Crystal, Space group, System, Theory, Remark, Result
the aqueous equilibrium [La(H2O)9]³⁺ + SO4²⁻ ⇌ [La(SO4)(H2O)8]⁺ + H2O, -, "ligand, in any protonation state: sulfate", LC-ωPBE-D3(BJ)/SMD//B3LYP-D4 with no outer waters, the same calculation in ωB97M-V/SMD missed its lab check; the method's mean absolute error on like measurements is 10.4 log units, log10 of the binding constant at 25 °C 7.8
rutile TiO2, -, "nickel incorporated on the titanium sublattice, μ_tot(q = 0) = 0 μB, μ_tot(q = -1) = 1 μB", r2SCAN meta-GGA, the same atoms are lower as another defect; the spin is unsure; a lower electronic state was found; depends on the cell's size; the host also self-traps holes; such energies were too low in their lab check, vertical photoionization energy (hole release from charge 0) 1.15 eV
pristine TiC(100), -, "ordered monolayer of the carboxylic acid C9H18O2 (R-COOH → RCOO* + ½ H2, R = octyl), packing density 3.57 molecules/nm², 1 per supercell", rev-vdW-DF2, this kind of calculation missed its lab check; such tilts were far too large, tilt of the tails from the surface normal 51 degrees
Ti3SiC2, P63/mmc, Pt migration by the interstitial mechanism, PBEsol on r2SCAN geometries, not checked against measurements, migration barrier (within the (001) plane) 0.22 eV; solution energy at the highest saddle (against bulk Pt) 0.36 eV
the reactant complex of the gas-phase protolysis Si(CH3)3(N(CH3)2) + CH3C(O)OH → Si(CH3)2(N(CH3)2)(OC(CH3)(O)) + CH4, -, singlet, PBE0-D3(BJ)//ωB97X-D3(BJ), not checked against measurements, enthalpy at 298 K relative to the separated reactants -47.2 kJ/mol
hydrogen-terminated GaN(000-1) surface, -, "reaction B(C2H5)3(g) + H* → B(C2H5)2* + C2H6(g) (exchange with a surface group; the molecule's C atom bonds to the surface group's H atom, and the rest of the molecule stays on the surface) at a surface N atom, 0.75 ML H coverage, 1.05 nm² surface cell", rev-vdW-DF2//r2SCAN+rVV10, not checked against measurements, "adsorption energy before reaction (negative if bound) -0.59 eV; reaction energy (from the separated reactants to the separated products) -0.89 eV; reaction energy (from the separated reactants to the adsorbed products, before desorption) -1.18 eV; desorption energy of the gaseous product 0.29 eV"
amorphous In-Ga-Zn oxide (In:Ga:Zn = 2:3:1), -, "O atom (bonded to 3 In and 1 Ga; 2.87 Å from the defect) at an O vacancy (charge +2; the missing O was bonded to 1 In and 2 Ga; nearest metals Ga at 2.4 Å, In at 2.5 Å, Ga at 3.4 Å, In at 3.4 Å and Ga at 3.4 Å)", HSE06 on r2SCAN geometries, such values missed their lab check; a learned potential made the glass; includes a lasting rearrangement of the glass, quadrupole coupling C_Q of ¹⁷O 3.75 MHz
wurtzite ZnO, P63mc, "Cu on Zn's site next to a vacancy of O, charge 0, spin 1/2, about Cs symmetry, nucleus: Cu with 3 O at 1.91 to 1.95 Å, part of the defect and with the most spin", HSE06 hybrid DFT, this charge is never the stable one, net spin on the atom (in its Voronoi cell) 0.776 electrons; net s spin on the atom (in its PAW sphere) 0.005 electrons; net p spin on the atom (in its PAW sphere) 0.010 electrons; net d spin on the atom (in its PAW sphere) 0.744 electrons
reaction Si2H6* → 2 SiH3* on Si-terminated Mo3Si(110) precovered with 3.0 CO per nm², -, 1.35 nm² surface supercell, rev-vdW-DF2, this method missed its lab check on clean surfaces' barriers; an adsorbate has partly split, activation barrier from the adsorbed reactant 0.13 eV
molybdenite (MoS2), No. 194, indium incorporated on the molybdenum sublattice, DD-RSH-CAM, a lower state may be missing; this method missed its lab check, transition level below conduction band (-1/-2) 0.37 eV
gaseous As(OEt)2, -, name: diethoxoarsenic, binary-encounter-Bethe (BEB) theory on G0W0 levels//ωB97X-D3(BJ), this method missed its lab check, peak total electron-impact ionization cross section 19.1 Å²
"thermal ALD of ScSi on Sc/Si-terminated ScSi(010) (axes c < a < b) from Sc(acac)3, then SiH4, then H2", -, "doses: 10 Pa for 2 s then 100 Pa for 10 s then 100 Pa for 10 s, with 5 s purges, acac: acetylacetonate", a mean-field microkinetic model on optB88-vdW//rev-vdW-DF2 (worse than guessing on published processes), "this model missed its lab check; the model has no silicide that is richer in Si; the precursor already loosens a ligand as it lands; the model has no sink for the precursor's carbon, so any that stays limits growth; saturation is unsure, as dense layers rebuild the surface; no growth of ScSi, with solid SiC favoured; that may be false, as this functional puts deposition too far uphill", net Sc growth per cycle (100 °C) 0.00 atoms/nm²; net Sc growth per cycle (200 °C) 0.00 atoms/nm²; net Sc growth per cycle (300 °C) 0.00 atoms/nm²; net Sc growth per cycle (400 °C) 0.00 atoms/nm²
"a rearranged form of amorphous Si3N4 with NH2 and NH, after adsorbing 3.4 HCl per nm²", -, 1.16 nm² cell, HSE06//r2SCAN+rVV10, "a rebuilt layer, which a real surface needn't reach; one patch of a glass that a learned potential made; the starting surface has a lower form", shift of the vacuum level from the unmodified surface (against the potential deep in the slab) 1.40 eV
C, Fd-3m, "Mg on C's site next to a vacancy of C, net spin 1 μB at charge +1 and 0 μB at charge 0", r2SCAN + one-dimensional multiphonon theory with HSE06 coupling, "the spin is unsure; may be a broken-symmetry spin state; such values missed their lab check badly, and real capture can be far faster", direct multiphonon capture cross-section at 300 K (hole capture at charge 0) 2.3e-16 cm²
clean TiN(100) surface, -, "Si atom (in C4H13N2Si; bonded to H and 2 N, and to Ti of the surface) of the adsorbed product of the step SiH(NMe2)3 → SiH(NMe2)2* + NMe2*, 0.86 nm⁻² coverage", r2SCAN ΔSCF on r2SCAN+rVV10 geometries, not checked against measurements; the program warned about the relaxation's electronic state; the product may have lower forms, "initial-state part of the Si 2p3/2 shift (relative to Si bonded to H and 3 N in gaseous SiH(NMe2)3, after adding the adsorbate-free surface's work function) -0.82 eV"
LaF3 (0001), -, "ligand transfer F* + AlCl(CH3)2 → Cl* + AlF(CH3)2, which hands Cl to a top La atom (originally bonded to 9 F; already with 2 Cl in place of as many F), surface unit cell of 1.33 nm²", HSE06-D3(BJ)//r2SCAN+rVV10, r2SCAN+rVV10 missed its lab check on barriers; a higher saddle may lie on the way; a lower path may exist; a more strongly bound state lies off this path; the saddle may be that of another motion, "overall barrier (largest rise from any state to a later one, desorption included) 2.01 eV"